Relaxed structures from a DFT study of these cases:
- a C vacancy with 2 N in place of 2 Si beside it near the interface of SiO2 on the polar faces of 4H-SiC
- a C vacancy near the interface of SiO2 on the polar faces of 4H-SiC

They can include metastable forms and reference structures, such as a clean host or a free molecule. Learned potentials proposed many of the starting structures, and made any amorphous part.

A periodic cell (C90H8N2O63Si118, charge +3, net moment 1 μB), relaxed in r2SCAN:
281
Lattice="11.0972 0 0 -0.4268 11.089 0 -0.8096 0.6209 25.9901" pbc="T T T"
C 4.056 4.632 0.517
C 3.167 7.627 0.64
C 4.93 1.63 0.661
C 0.968 5.301 0.742
C 6.152 6.863 0.717
C 8.271 9.03 0.716
C 10.846 0.115 0.776
C 7.955 1.04 0.755
C 1.881 2.382 0.777
C 10.007 3.049 0.8
C 7.027 3.889 0.796
C 9.181 6.068 0.832
C 0.18 8.291 0.823
C 5.301 9.815 0.803
C 2.314 10.562 0.774
Si 3.623 2.896 1.235
Si 2.752 5.854 1.17
Si 5.732 5.13 1.297
Si 4.872 8.084 1.341
Si 1.895 8.82 1.349
Si 7.03 10.322 1.277
Si 1.454 0.661 1.385
Si 6.59 2.173 1.357
Si 0.598 3.578 1.388
Si 8.733 4.316 1.397
Si -0.228 6.586 1.444
Si 7.848 7.323 1.357
Si 9.978 9.502 1.381
Si 4.029 11.042 1.369
Si 9.63 1.365 1.504
C 2.75 5.846 3.147
C 3.615 2.897 3.183
C 5.726 5.112 3.214
C 4.875 8.073 3.244
C 7.029 10.313 3.216
C 1.465 0.669 3.282
C 6.589 2.151 3.26
C 0.613 3.608 3.283
C 8.731 4.356 3.283
C -0.222 6.573 3.31
C 7.872 7.321 3.255
C 1.905 8.808 3.254
C 9.996 9.524 3.278
C 4.032 11.036 3.265
C 9.597 1.389 3.355
Si 5.305 3.39 3.844
Si 2.335 4.129 3.819
Si 4.449 6.34 3.833
Si 6.59 8.575 3.847
Si 6.166 0.429 3.87
Si 3.182 1.177 3.862
Si 0.206 1.894 3.93
Si 8.292 2.634 3.899
Si 10.439 4.845 3.898
Si 7.435 5.595 3.86
Si 1.497 7.076 3.858
Si 9.579 7.805 3.892
Si 3.605 9.309 3.877
Si 0.616 10.026 3.884
Si 8.721 10.752 3.907
C 2.335 4.132 5.746
C 6.164 0.42 5.793
C 3.183 1.169 5.795
C 0.197 1.894 5.829
C 8.286 2.633 5.805
C 5.306 3.384 5.765
C 10.435 4.851 5.794
C 7.442 5.598 5.771
C 4.461 6.342 5.764
C 1.495 7.082 5.776
C 9.584 7.81 5.788
C 6.591 8.574 5.768
C 3.61 9.31 5.802
C 0.62 10.029 5.799
C 8.719 10.757 5.807
Si 1.48 0.66 6.41
Si 9.569 1.395 6.4
Si 6.567 2.143 6.381
Si 3.602 2.901 6.371
Si 0.634 3.634 6.38
Si 8.72 4.364 6.387
Si 5.741 5.105 6.377
Si 2.764 5.848 6.383
Si -0.218 6.582 6.375
Si 7.867 7.332 6.368
Si 4.891 8.068 6.386
Si 1.907 8.807 6.401
Si 10.007 9.531 6.401
Si 7.014 10.286 6.416
Si 4.039 11.032 6.412
C 1.482 0.66 8.345
C 9.559 1.398 8.297
C 6.539 2.128 8.307
C 3.582 2.908 8.284
C 0.636 3.637 8.271
C 8.724 4.355 8.297
C 5.749 5.09 8.299
C 2.762 5.851 8.297
C -0.209 6.588 8.268
C 7.867 7.34 8.258
C 4.896 8.065 8.301
C 1.915 8.814 8.339
C 10.012 9.538 8.303
C 7.014 10.303 8.347
C 4.053 11.03 8.405
Si 9.165 6.123 8.834
Si 7.841 0.961 8.944
Si 1.887 2.412 8.913
Si 10.043 3.111 8.86
Si 7.006 3.812 8.886
Si 4.034 4.621 8.91
Si 1.056 5.353 8.914
Si 6.181 6.821 8.898
Si 3.198 7.565 8.924
Si 0.195 8.306 8.911
Si 8.301 9.054 8.913
Si 2.354 10.532 8.926
Si -0.681 11.264 8.914
Si 4.826 1.706 8.962
Si 5.337 9.761 8.977
C 10.074 3.094 10.731
C 9.164 6.129 10.691
C 1.897 2.402 10.819
C 7.015 3.624 10.819
C 4.057 4.586 10.816
C 1.067 5.348 10.836
C 6.194 6.764 10.797
C 3.225 7.571 10.84
C 0.199 8.309 10.814
C 8.294 9.086 10.812
N 5.463 9.609 10.764
C -0.688 11.271 10.816
C 7.761 1.091 10.919
C 2.439 10.553 10.984
Si 8.788 4.356 11.124
Si 3.631 2.844 11.385
Si 5.789 5.022 11.405
Si -0.251 6.554 11.422
Si 7.883 7.308 11.406
Si 4.948 8.038 11.446
Si 10.004 9.544 11.422
Si 6.967 10.289 11.427
Si 1.396 0.743 11.461
Si 9.592 1.457 11.497
N 6.968 2.28 11.531
Si 0.618 3.634 11.476
Si 2.784 5.823 11.469
Si 1.892 8.699 11.485
C 3.405 10.839 11.888
C 8.75 4.354 12.842
C 6.659 2.198 13.044
C 3.918 10.969 13.141
C 5.826 5.083 13.25
C 1.429 0.68 13.286
C -0.295 6.53 13.322
C 7.893 7.273 13.299
C 1.841 8.76 13.332
C 9.992 9.56 13.282
C 6.976 10.262 13.295
C 3.611 2.884 13.393
C 0.564 3.619 13.419
C 2.788 5.847 13.37
C 4.923 8.053 13.395
C 9.572 1.457 13.458
Si 6.175 0.469 13.762
Si 5.367 3.408 13.85
Si 7.637 5.447 13.817
Si 3.085 1.191 13.946
Si 8.384 2.901 13.887
Si 10.2 4.8 13.888
Si 4.562 6.272 13.925
Si 1.398 7.026 13.948
Si 9.583 7.814 13.876
Si 0.576 10.034 13.924
Si 8.701 10.78 13.94
Si 0.21 1.886 14.049
Si 2.252 4.183 14.04
Si 6.657 8.515 13.992
Si 3.507 9.075 14.062
C 8.705 4.411 15.17
O 5.952 0.652 15.352
H 1.248 7.109 15.392
O 2.988 0.942 15.549
O 5.581 3.554 15.476
O 4.839 6.11 15.529
O 9.537 7.959 15.494
O 1.991 4.437 15.642
O 6.992 8.563 15.605
O 0.648 10.204 15.553
O 8.687 10.53 15.555
O 0.485 1.672 15.683
O 3.328 8.912 15.661
Si 8.488 9.021 16.163
Si 1.55 0.52 16.257
H 8.665 4.42 16.256
Si 5.233 4.822 16.465
Si 6.177 0.781 16.996
Si 2.435 5.067 17.094
O 2.493 6.683 17.055
O 7.451 1.748 17.213
H 10.461 1.859 17.202
Si 3.073 8.193 17.15
O 3.912 4.449 17.306
O 6.315 5.209 17.578
O 6 10.374 17.582
O 4.871 1.469 17.666
O 8.819 8.992 17.707
O 4.538 8.143 17.782
O 1.279 11.475 17.837
O 9.983 1.478 17.946
O 2.048 9.048 18.045
O 1.537 4.55 18.319
Si 8.567 2.12 18.352
O 8.703 3.746 18.453
Si 5.611 9.088 18.527
O 8.967 6.467 18.628
Si 8.428 7.974 18.915
O 6.814 8.089 18.915
Si 1.489 10.278 18.962
Si 4.566 2.205 19.101
Si 5.911 5.014 19.193
O 3.008 2.591 19.252
O 5.521 3.46 19.347
Si 8.721 5.059 19.424
H 4.841 5.916 19.607
O 8.096 1.419 19.73
Si 1.896 3.678 19.666
O 0.068 10.005 19.652
O 4.972 9.632 19.882
O 7.245 5.238 20.071
O 2.556 10.593 20.146
O 4.978 1.158 20.241
O 0.538 2.963 20.174
O 9.064 8.545 20.265
O 9.822 4.843 20.571
Si 4.109 10.755 20.636
Si 10.083 9.674 20.818
O 2.433 4.638 20.879
Si 8.637 1.15 21.239
Si -0.519 3.578 21.261
O 9.218 10.965 21.262
O 9.5 2.459 21.669
O 1.053 6.691 21.762
O -0.236 9.023 22.079
O 7.338 0.928 22.196
Si 1.64 5.233 22.177
O 4.549 10.639 22.185
O 0.39 4.202 22.469
Si 0.197 7.635 22.765
Si 5.622 11.506 23.06
O 9.97 6.793 23.216
O 2.517 5.475 23.518
O 5.194 1.535 23.824
O 8.82 4.468 24.121
O 1.146 7.92 24.055
O 4.145 3.698 24.25
O 9.746 2.034 24.318
O 5.072 5.994 24.327
O 3.938 8.194 24.284
O 6.683 8.238 24.302
O 8.71 10.371 24.349
O 6.161 10.647 24.307
O -0.005 11.243 24.348
O 2.607 1.603 24.392
O 2.39 10.128 24.351
Si 9.589 5.881 24.485
Si 3.677 5.168 24.609
Si 4.077 2.197 24.754
Si 5.318 7.515 24.83
Si 2.441 8.569 24.77
Si 7.316 9.668 24.842
Si 1.494 11.328 24.912
Si 9.625 11.631 24.89
Si 8.785 3.124 25.052
O 7.431 2.142 25.348
O -0.095 5.657 25.306
O 8.561 6.776 25.378
H 0.988 3.013 25.671
H 6.247 4.495 25.691
H -0.646 8.863 25.717
H 4.46 10.447 25.698

A periodic cell (C90H8N2O63Si118, charge -1, net moment 1 μB), relaxed in r2SCAN:
281
Lattice="11.0972 0 0 -0.4268 11.089 0 -0.8096 0.6209 25.9901" pbc="T T T"
C 4.051 4.626 0.517
C 3.161 7.621 0.641
C 4.928 1.623 0.659
C 0.964 5.294 0.744
C 6.147 6.856 0.717
C 8.265 9.025 0.714
C 10.841 0.108 0.776
C 7.951 1.035 0.754
C 1.876 2.375 0.773
C 10.003 3.044 0.796
C 7.023 3.883 0.793
C 9.175 6.061 0.83
C 0.175 8.284 0.82
C 5.297 9.809 0.799
C 2.309 10.555 0.774
Si 2.746 5.848 1.189
Si 3.618 2.888 1.25
Si 5.728 5.122 1.313
Si 7.024 10.316 1.295
Si 1.45 0.656 1.4
Si 6.588 2.168 1.37
Si 0.595 3.571 1.401
Si 8.728 4.311 1.408
Si 7.844 7.316 1.37
Si 4.868 8.079 1.356
Si 1.888 8.814 1.364
Si 9.974 9.496 1.395
Si 4.027 11.035 1.382
Si 9.623 1.36 1.515
Si -0.233 6.579 1.455
C 2.744 5.841 3.139
C 3.61 2.89 3.176
C 5.72 5.105 3.209
C 4.87 8.067 3.239
C 7.025 10.308 3.213
C 1.459 0.662 3.278
C 9.591 1.383 3.349
C 6.584 2.143 3.254
C 0.605 3.601 3.275
C 8.725 4.349 3.278
C -0.227 6.566 3.306
C 7.867 7.314 3.251
C 1.9 8.802 3.25
C 9.991 9.517 3.275
C 4.027 11.029 3.259
Si 2.328 4.123 3.833
Si 6.159 0.423 3.892
Si 3.177 1.167 3.883
Si 0.2 1.888 3.946
Si 8.286 2.627 3.918
Si 5.3 3.381 3.862
Si 10.434 4.838 3.914
Si 7.429 5.588 3.877
Si 4.443 6.334 3.85
Si 1.492 7.07 3.877
Si 9.575 7.799 3.909
Si 6.584 8.568 3.864
Si 3.6 9.304 3.898
Si 0.612 10.02 3.904
Si 8.717 10.746 3.924
C 2.325 4.129 5.728
C 6.158 0.413 5.784
C 3.177 1.16 5.783
C 0.19 1.888 5.82
C 8.278 2.626 5.798
C 5.299 3.375 5.753
C 10.428 4.846 5.789
C 7.435 5.591 5.765
C 4.454 6.334 5.754
C 1.492 7.077 5.773
C 9.58 7.803 5.786
C 6.586 8.566 5.762
C 3.605 9.304 5.792
C 0.616 10.023 5.794
C 8.715 10.751 5.803
Si 1.477 0.657 6.439
Si 9.562 1.393 6.423
Si 6.557 2.134 6.417
Si 3.591 2.894 6.39
Si 0.629 3.627 6.398
Si 8.713 4.355 6.409
Si 5.73 5.093 6.396
Si 2.758 5.837 6.405
Si -0.22 6.576 6.396
Si 7.861 7.323 6.387
Si 4.881 8.062 6.403
Si 1.908 8.806 6.436
Si 10.006 9.527 6.423
Si 7.007 10.283 6.436
Si 4.034 11.026 6.458
C 3.563 2.903 8.238
C 1.476 0.656 8.323
C 9.548 1.392 8.294
C 6.528 2.122 8.293
C 0.627 3.63 8.265
C 8.715 4.349 8.289
C 5.737 5.079 8.28
C 2.76 5.84 8.296
C -0.21 6.583 8.267
C 7.863 7.331 8.255
C 4.892 8.055 8.29
C 1.917 8.819 8.335
C 10.01 9.532 8.299
C 7.01 10.295 8.334
C 4.05 11.021 8.373
Si 9.163 6.111 8.849
Si 1.89 2.398 8.928
Si 10.037 3.105 8.877
Si 6.985 3.798 8.909
Si 4.026 4.582 8.944
Si 1.057 5.34 8.928
Si 6.17 6.802 8.908
Si 3.192 7.561 8.941
Si 0.206 8.306 8.929
Si 8.296 9.05 8.926
Si -0.678 11.265 8.935
Si 7.818 0.96 8.971
Si 5.323 9.762 8.985
Si 2.367 10.555 9.023
Si 4.79 1.714 9.053
C 10.082 3.087 10.733
C 9.18 6.12 10.694
N 5.494 9.573 10.735
C 1.891 2.357 10.811
C 7.039 3.649 10.799
C 4.066 4.484 10.819
C 1.077 5.331 10.832
C 6.196 6.738 10.79
C 3.232 7.552 10.836
C 0.225 8.309 10.812
C 8.299 9.069 10.811
C -0.715 11.265 10.817
C 7.765 1.072 10.921
C 2.397 10.596 10.96
Si 8.769 4.336 11.129
Si 3.705 2.407 11.387
Si 5.772 4.972 11.384
Si 2.822 5.766 11.45
Si -0.226 6.559 11.414
Si 7.885 7.29 11.398
Si 4.952 8.03 11.431
Si 10.014 9.537 11.414
Si 6.962 10.291 11.418
Si 1.421 0.673 11.453
Si 9.564 1.438 11.48
N 6.86 2.241 11.514
Si 0.651 3.599 11.469
Si 1.946 8.814 11.456
C 3.822 0.344 11.83
C 8.774 4.354 12.846
C 6.677 2.204 13.092
C 5.83 5.072 13.245
C 1.424 0.675 13.311
C -0.272 6.531 13.315
C 7.902 7.269 13.292
C 1.866 8.781 13.317
C 9.999 9.554 13.28
C 6.978 10.271 13.291
C 3.921 11.007 13.256
C 9.574 1.455 13.444
C 3.61 2.873 13.438
C 0.582 3.611 13.423
C 2.803 5.837 13.353
C 4.927 8.055 13.37
Si 6.113 0.471 13.754
Si 5.356 3.386 13.841
Si 7.644 5.434 13.8
Si 8.362 2.883 13.866
Si 10.22 4.791 13.876
Si 4.57 6.282 13.886
Si 1.44 7.049 13.901
Si 9.598 7.808 13.853
Si 0.599 10.039 13.91
Si 8.697 10.784 13.909
Si 3.132 1.154 13.964
Si 0.207 1.871 14.026
Si 2.295 4.153 14.004
Si 6.653 8.524 13.954
Si 3.552 9.229 13.972
C 8.72 4.41 15.163
H 1.281 7.112 15.349
O 6.02 0.634 15.391
O 5.598 3.562 15.492
O 4.839 6.128 15.515
O 9.537 7.949 15.486
O 8.693 10.534 15.545
O 2.937 1.018 15.61
O 2.027 4.446 15.633
O 6.986 8.566 15.592
O 3.372 8.969 15.616
O 0.651 10.193 15.563
O 0.4 1.651 15.696
Si 8.486 9.021 16.116
Si 1.517 0.534 16.233
H 8.682 4.445 16.248
Si 5.247 4.842 16.428
Si 6.196 0.799 16.986
Si 2.466 5.106 17.047
O 2.521 6.723 17.048
H 10.389 1.701 17.093
Si 3.102 8.241 17.056
O 7.442 1.794 17.257
O 3.941 4.498 17.33
O 6.325 5.226 17.572
O 6.044 10.417 17.646
O 4.884 1.474 17.682
O 8.802 8.993 17.681
O 4.549 8.183 17.76
O 1.22 11.486 17.839
O 9.99 1.498 17.955
O 2.089 9.072 18.02
O 1.568 4.607 18.304
Si 8.58 2.138 18.353
O 8.721 3.759 18.506
Si 5.613 9.111 18.517
O 8.967 6.483 18.654
Si 8.418 7.996 18.889
O 6.806 8.103 18.941
Si 1.498 10.287 18.916
Si 4.566 2.226 19.087
Si 5.893 5.038 19.161
O 3.005 2.609 19.256
O 5.506 3.487 19.371
Si 8.699 5.082 19.443
Si 1.904 3.721 19.627
H 4.833 5.944 19.591
O 8.12 1.441 19.749
O 0.098 9.976 19.659
O 4.967 9.639 19.889
O 0.532 3.028 20.148
O 7.218 5.263 20.072
O 2.552 10.618 20.127
O 9.055 8.569 20.249
O 4.968 1.189 20.252
O 9.783 4.874 20.622
Si 4.103 10.776 20.613
Si 10.094 9.674 20.801
O 2.442 4.655 20.874
Si 8.66 1.159 21.242
Si -0.519 3.606 21.252
O 9.244 10.974 21.268
O 9.533 2.462 21.681
O 1.052 6.696 21.764
O -0.255 9.015 22.082
O 7.358 0.936 22.204
Si 1.65 5.239 22.171
O 4.547 10.662 22.172
O 0.401 4.21 22.467
Si 0.189 7.632 22.767
Si 5.625 11.516 23.05
O 9.965 6.784 23.216
O 2.523 5.482 23.515
O 5.201 1.546 23.821
O 8.826 4.455 24.114
O 1.139 7.917 24.054
O 4.125 3.692 24.243
O 9.747 2.026 24.322
O 5.066 5.99 24.323
O 3.929 8.184 24.284
O 6.669 8.239 24.3
O 2.379 10.117 24.349
O 8.703 10.37 24.348
O 6.157 10.643 24.29
O -0.008 11.24 24.348
O 2.614 1.584 24.384
Si 9.586 5.871 24.49
Si 3.671 5.165 24.622
Si 4.077 2.192 24.762
Si 5.31 7.51 24.842
Si 2.433 8.561 24.784
Si 7.306 9.669 24.85
Si 1.491 11.32 24.924
Si 9.623 11.624 24.903
Si 8.786 3.116 25.061
O 7.431 2.136 25.341
O -0.097 5.66 25.301
O 8.545 6.76 25.37
H 0.983 3.005 25.669
H 6.244 4.488 25.689
H -0.653 8.859 25.715
H 4.459 10.441 25.696

A periodic cell (C90H8N2O63Si118), relaxed in r2SCAN:
281
Lattice="11.0972 0 0 -0.4268 11.089 0 -0.8096 0.6209 25.9901" pbc="T T T"
C 4.052 4.626 0.519
C 3.163 7.621 0.642
C 4.93 1.624 0.66
C 0.965 5.295 0.745
C 6.148 6.857 0.719
C 8.266 9.025 0.716
C 10.843 0.109 0.777
C 7.953 1.036 0.756
C 1.878 2.375 0.776
C 10.004 3.045 0.798
C 7.025 3.883 0.796
C 9.177 6.062 0.832
C 0.177 8.285 0.823
C 5.298 9.809 0.801
C 2.311 10.556 0.776
Si 3.62 2.889 1.248
Si 2.748 5.848 1.187
Si 5.729 5.123 1.311
Si 7.026 10.317 1.293
Si 1.452 0.656 1.398
Si 6.589 2.168 1.369
Si 0.596 3.572 1.399
Si 8.73 4.312 1.407
Si 7.845 7.317 1.368
Si 4.869 8.079 1.354
Si 1.89 8.814 1.362
Si 9.975 9.497 1.393
Si 4.028 11.036 1.38
Si 9.625 1.361 1.513
Si -0.231 6.58 1.454
C 2.746 5.841 3.144
C 3.612 2.89 3.179
C 5.722 5.106 3.212
C 4.871 8.068 3.242
C 7.026 10.308 3.216
C 1.461 0.663 3.281
C 6.586 2.144 3.257
C 0.608 3.602 3.279
C 8.727 4.35 3.281
C -0.225 6.567 3.309
C 7.869 7.315 3.253
C 1.901 8.802 3.253
C 9.993 9.518 3.277
C 4.029 11.029 3.262
C 9.593 1.384 3.351
Si 2.33 4.123 3.832
Si 4.445 6.334 3.848
Si 6.161 0.424 3.889
Si 3.179 1.169 3.88
Si 0.202 1.889 3.944
Si 8.288 2.627 3.916
Si 5.302 3.382 3.86
Si 10.435 4.839 3.911
Si 7.431 5.588 3.874
Si 1.494 7.071 3.876
Si 9.576 7.8 3.906
Si 6.586 8.568 3.861
Si 3.601 9.304 3.895
Si 0.614 10.021 3.901
Si 8.718 10.747 3.922
C 2.329 4.128 5.736
C 6.159 0.413 5.789
C 3.179 1.161 5.787
C 0.191 1.889 5.823
C 8.28 2.626 5.801
C 5.301 3.375 5.758
C 10.43 4.847 5.791
C 7.437 5.591 5.768
C 4.456 6.335 5.758
C 1.494 7.079 5.779
C 9.582 7.804 5.788
C 6.588 8.567 5.765
C 3.607 9.304 5.797
C 0.618 10.024 5.798
C 8.716 10.752 5.806
Si 1.477 0.658 6.432
Si 9.564 1.392 6.42
Si 6.56 2.134 6.412
Si 3.596 2.893 6.389
Si 0.63 3.628 6.394
Si 8.715 4.356 6.406
Si 5.732 5.094 6.393
Si 2.761 5.838 6.403
Si -0.219 6.577 6.393
Si 7.863 7.324 6.383
Si 4.885 8.062 6.4
Si 1.909 8.808 6.433
Si 10.006 9.527 6.419
Si 7.009 10.282 6.433
Si 4.034 11.026 6.45
C 1.476 0.66 8.327
C 9.552 1.392 8.298
C 6.533 2.121 8.298
C 3.571 2.899 8.254
C 0.629 3.633 8.267
C 8.718 4.35 8.291
C 5.739 5.08 8.284
C 2.762 5.84 8.299
C -0.209 6.584 8.269
C 7.865 7.332 8.257
C 4.894 8.056 8.293
C 1.918 8.823 8.347
C 10.011 9.533 8.302
C 7.011 10.295 8.337
C 4.048 11.021 8.384
Si 9.165 6.112 8.848
Si 1.889 2.405 8.921
Si 10.038 3.106 8.876
Si 6.99 3.8 8.908
Si 4.03 4.586 8.94
Si 1.057 5.343 8.926
Si 6.174 6.804 8.905
Si 3.196 7.559 8.939
Si 0.203 8.305 8.929
Si 8.297 9.05 8.923
Si -0.678 11.264 8.929
Si 7.825 0.957 8.97
Si 4.806 1.703 9.034
Si 5.327 9.759 8.984
Si 2.357 10.56 9.005
C 10.082 3.088 10.736
C 9.18 6.123 10.695
N 5.483 9.585 10.743
C 1.895 2.374 10.809
C 7.042 3.651 10.799
C 4.065 4.481 10.826
C 1.076 5.335 10.834
C 6.197 6.741 10.789
C 3.238 7.543 10.837
C 0.223 8.309 10.816
C 8.299 9.073 10.812
C -0.695 11.262 10.818
C 7.772 1.071 10.923
C 2.425 10.575 10.979
Si 8.77 4.34 11.131
Si 3.684 2.517 11.396
Si 5.782 4.977 11.387
Si -0.231 6.558 11.418
Si 7.887 7.293 11.399
Si 4.957 8.028 11.431
Si 10.014 9.537 11.417
Si 6.963 10.293 11.418
Si 1.416 0.707 11.452
Si 9.571 1.442 11.488
N 6.874 2.243 11.515
Si 0.64 3.612 11.472
Si 2.816 5.768 11.456
Si 1.945 8.775 11.46
C 3.742 0.285 11.864
C 8.772 4.358 12.849
C 6.679 2.211 13.089
C 5.832 5.075 13.245
C 3.899 10.987 13.194
C 1.422 0.687 13.304
C -0.277 6.534 13.317
C 7.9 7.275 13.292
C 1.859 8.776 13.317
C 9.993 9.56 13.281
C 6.96 10.277 13.293
C 3.613 2.885 13.426
C 0.579 3.617 13.424
C 2.8 5.841 13.358
C 4.929 8.048 13.368
C 9.573 1.459 13.453
Si 6.115 0.492 13.752
Si 5.366 3.396 13.845
Si 7.645 5.44 13.805
Si 8.363 2.891 13.874
Si 10.215 4.796 13.882
Si 4.571 6.279 13.892
Si 1.429 7.047 13.911
Si 9.594 7.812 13.858
Si 0.592 10.04 13.908
Si 8.69 10.789 13.918
Si 3.118 1.183 13.957
Si 0.204 1.881 14.034
Si 2.284 4.166 14.013
Si 6.651 8.524 13.961
Si 3.549 9.19 13.974
C 8.717 4.415 15.168
O 5.976 0.635 15.378
H 1.272 7.114 15.358
O 5.589 3.563 15.491
O 4.842 6.128 15.515
O 9.536 7.956 15.487
O 8.685 10.535 15.548
O 2.963 0.973 15.584
O 2.024 4.441 15.636
O 6.984 8.566 15.592
O 3.367 8.963 15.612
O 0.647 10.196 15.555
O 0.436 1.661 15.694
Si 8.482 9.022 16.126
Si 1.53 0.526 16.235
H 8.679 4.45 16.254
Si 5.244 4.843 16.438
Si 6.182 0.793 16.983
O 2.516 6.719 17.038
H 10.399 1.728 17.106
Si 2.46 5.103 17.057
Si 3.1 8.235 17.063
O 7.436 1.781 17.238
O 3.935 4.495 17.327
O 6.324 5.226 17.574
O 6.032 10.406 17.623
O 4.874 1.47 17.678
O 8.802 8.992 17.686
O 4.549 8.174 17.754
O 1.241 11.485 17.834
O 9.981 1.487 17.945
O 2.086 9.072 18.014
Si 8.57 2.13 18.346
O 1.562 4.602 18.307
O 8.713 3.752 18.49
Si 5.612 9.105 18.514
O 8.963 6.476 18.643
Si 8.418 7.989 18.893
O 6.806 8.1 18.934
Si 1.499 10.283 18.922
Si 4.564 2.221 19.09
Si 5.897 5.032 19.168
O 3.004 2.608 19.251
O 5.511 3.479 19.36
Si 8.703 5.073 19.435
Si 1.901 3.715 19.634
H 4.834 5.935 19.597
O 0.092 9.978 19.648
O 8.111 1.432 19.738
O 4.965 9.639 19.879
O 0.532 3.014 20.148
O 7.224 5.255 20.072
O 2.552 10.61 20.129
O 4.966 1.183 20.25
O 9.059 8.559 20.249
O 9.791 4.866 20.605
Si 4.104 10.77 20.617
Si 10.093 9.671 20.799
O 2.439 4.65 20.876
Si 8.654 1.153 21.235
Si -0.521 3.598 21.25
O 9.24 10.97 21.258
O 9.524 2.459 21.672
O 1.052 6.693 21.765
O -0.248 9.016 22.076
O 7.354 0.93 22.197
Si 1.646 5.235 22.173
O 4.549 10.653 22.172
O 0.397 4.206 22.464
Si 0.191 7.633 22.766
Si 5.625 11.511 23.05
O 9.966 6.787 23.217
O 2.52 5.476 23.517
O 5.199 1.541 23.819
O 8.825 4.458 24.117
O 1.141 7.918 24.054
O 4.132 3.692 24.246
O 9.746 2.027 24.321
O 5.066 5.99 24.325
O 3.931 8.186 24.285
O 6.672 8.238 24.302
O 8.705 10.37 24.349
O 6.158 10.643 24.293
O -0.007 11.241 24.349
O 2.613 1.588 24.387
O 2.382 10.12 24.351
Si 9.587 5.874 24.49
Si 3.672 5.164 24.62
Si 4.078 2.192 24.761
Si 5.311 7.51 24.84
Si 2.435 8.563 24.782
Si 7.308 9.668 24.849
Si 1.492 11.321 24.923
Si 9.623 11.625 24.901
Si 8.786 3.118 25.06
O 7.431 2.137 25.344
O -0.096 5.66 25.303
O 8.55 6.764 25.373
H 0.985 3.006 25.671
H 6.245 4.488 25.692
H -0.651 8.859 25.717
H 4.459 10.441 25.698
